amorphous In$_{0.43}$Zn$_{0.39}$Sn$_{0.18}$O$_{1.395}$
functional: r2SCAN+rVV10
remark: a learned potential made the glass
Cahill-Pohl minimum thermal conductivity at 300 K: 0.91 W/(m K)
Cahill-Pohl minimum thermal conductivity at high temperature: 1.0 W/(m K)
longitudinal speed of sound: 4.98 km/s
transverse speed of sound: 2.51 km/s

amorphous Si82H18 at 2.229 g/cm³
functional: r2SCAN+rVV10
remark: a learned potential made the glass
Cahill-Pohl minimum thermal conductivity at 300 K: 1.1 W/(m K)
Cahill-Pohl minimum thermal conductivity at high temperature: 1.3 W/(m K)
longitudinal speed of sound: 7.44 km/s
transverse speed of sound: 4.26 km/s

amorphous Si63La37 oxide
functional: r2SCAN+rVV10
remark: a learned potential made the glass
Cahill-Pohl minimum thermal conductivity at 300 K: 0.87 W/(m K)
Cahill-Pohl minimum thermal conductivity at high temperature: 0.96 W/(m K)
longitudinal speed of sound: 4.90 km/s
transverse speed of sound: 2.59 km/s

amorphous Al$_{2}$O$_{3}$-Y$_{2}$O$_{3}$-SiO$_{2}$-HfO$_{2}$ (29 mol% SiO$_{2}$, 18.3 mol% Y$_{2}$O$_{3}$ and 18.3 mol% HfO$_{2}$, balance Al$_{2}$O$_{3}$)
functional: r2SCAN+rVV10
remark: a learned potential made the glass
Cahill-Pohl minimum thermal conductivity at 300 K: 1.1 W/(m K)
Cahill-Pohl minimum thermal conductivity at high temperature: 1.3 W/(m K)
longitudinal speed of sound: 6.11 km/s
transverse speed of sound: 3.29 km/s

amorphous H49C40B11 at 1.324 g/cm³
functional: r2SCAN+rVV10
remark: a learned potential made the glass
Cahill-Pohl minimum thermal conductivity at 300 K: 1.4 W/(m K)
Cahill-Pohl minimum thermal conductivity at high temperature: 1.8 W/(m K)
longitudinal speed of sound: 6.14 km/s
transverse speed of sound: 3.31 km/s

amorphous Ga$_{2}$O$_{3}$-SiO$_{2}$ (26.1 mol% SiO$_{2}$, balance Ga$_{2}$O$_{3}$)
functional: r2SCAN+rVV10
remark: a learned potential made the glass
Cahill-Pohl minimum thermal conductivity at 300 K: 1.1 W/(m K)
Cahill-Pohl minimum thermal conductivity at high temperature: 1.2 W/(m K)
longitudinal speed of sound: 5.57 km/s
transverse speed of sound: 2.93 km/s

amorphous GeO$_{2}$-doped ZnO (20 mol% GeO$_{2}$)
functional: r2SCAN+rVV10
remark: a learned potential made the glass
Cahill-Pohl minimum thermal conductivity at 300 K: 0.91 W/(m K)
Cahill-Pohl minimum thermal conductivity at high temperature: 1.0 W/(m K)
longitudinal speed of sound: 4.92 km/s
transverse speed of sound: 2.43 km/s

amorphous Al$_{0.55}$Si$_{0.45}$O$_{0.83}$N$_{0.6}$
functional: r2SCAN+rVV10
remark: a learned potential made the glass
Cahill-Pohl minimum thermal conductivity at 300 K: 1.5 W/(m K)
Cahill-Pohl minimum thermal conductivity at high temperature: 2.0 W/(m K)
longitudinal speed of sound: 8.64 km/s
transverse speed of sound: 4.89 km/s

amorphous HfO$_{2}$-La$_{2}$O$_{3}$-SrO (20.5 mol% La$_{2}$O$_{3}$ and 9.6 mol% SrO, balance HfO$_{2}$)
functional: r2SCAN+rVV10
remark: a learned potential made the glass
Cahill-Pohl minimum thermal conductivity at 300 K: 0.78 W/(m K)
Cahill-Pohl minimum thermal conductivity at high temperature: 0.84 W/(m K)
longitudinal speed of sound: 4.44 km/s
transverse speed of sound: 2.26 km/s

amorphous Te$_{39}$Ge$_{33}$Se$_{28}$
functional: r2SCAN+rVV10
remark: a learned potential made the glass; its conductivities tend to be high
Cahill-Pohl minimum thermal conductivity at 300 K: 0.27 W/(m K)
Cahill-Pohl minimum thermal conductivity at high temperature: 0.28 W/(m K)
longitudinal speed of sound: 2.37 km/s
transverse speed of sound: 1.32 km/s

amorphous SiO$_{2}$-Li$_{2}$O-Al$_{2}$O$_{3}$ (19.5 mol% Li$_{2}$O and 10.4 mol% Al$_{2}$O$_{3}$, balance SiO$_{2}$)
functional: r2SCAN+rVV10
remark: a learned potential made the glass
Cahill-Pohl minimum thermal conductivity at 300 K: 1.1 W/(m K)
Cahill-Pohl minimum thermal conductivity at high temperature: 1.3 W/(m K)
longitudinal speed of sound: 5.86 km/s
transverse speed of sound: 3.53 km/s

amorphous Ge$_{39}$Te$_{22}$Se$_{20}$Sb$_{19}$
functional: r2SCAN+rVV10
remark: a learned potential made the glass; its conductivities tend to be high
Cahill-Pohl minimum thermal conductivity at 300 K: 0.32 W/(m K)
Cahill-Pohl minimum thermal conductivity at high temperature: 0.33 W/(m K)
longitudinal speed of sound: 2.70 km/s
transverse speed of sound: 1.49 km/s

amorphous Hf43Y37La15Al5 oxide
functional: r2SCAN+rVV10
remark: a learned potential made the glass
Cahill-Pohl minimum thermal conductivity at 300 K: 0.88 W/(m K)
Cahill-Pohl minimum thermal conductivity at high temperature: 0.97 W/(m K)
longitudinal speed of sound: 4.95 km/s
transverse speed of sound: 2.54 km/s

amorphous Si$_{0.62}$B$_{0.18}$C$_{0.05}$H$_{0.15}$ (2.402 g/cm3)
functional: r2SCAN+rVV10
remark: a learned potential made the glass
Cahill-Pohl minimum thermal conductivity at 300 K: 1.3 W/(m K)
Cahill-Pohl minimum thermal conductivity at high temperature: 1.7 W/(m K)
longitudinal speed of sound: 8.12 km/s
transverse speed of sound: 4.58 km/s

amorphous Ga$_{2}$O$_{3}$-SiO$_{2}$-WO$_{3}$ (34.2 mol% Ga$_{2}$O$_{3}$ and 26.8 mol% WO$_{3}$, balance SiO$_{2}$)
functional: r2SCAN+rVV10
remark: a learned potential made the glass
Cahill-Pohl minimum thermal conductivity at 300 K: 0.71 W/(m K)
Cahill-Pohl minimum thermal conductivity at high temperature: 0.76 W/(m K)
longitudinal speed of sound: 3.79 km/s
transverse speed of sound: 2.19 km/s

amorphous Si$_{81}$N$_{12}$O$_{7}$ (2.475 g/cm3)
functional: r2SCAN+rVV10
remark: a learned potential made the glass
Cahill-Pohl minimum thermal conductivity at 300 K: 1.1 W/(m K)
Cahill-Pohl minimum thermal conductivity at high temperature: 1.4 W/(m K)
longitudinal speed of sound: 7.91 km/s
transverse speed of sound: 4.56 km/s